Calculated properties

- ZrGe8Si3Se24 (space group P1), (11-1) surface plane: r²SCAN+rVV10 (remark: may be polar) specific surface energy 0.56 J m-2
- CsCaAs (space group P4/nmm), (001) surface plane: r²SCAN specific surface energy 0.15 J m-2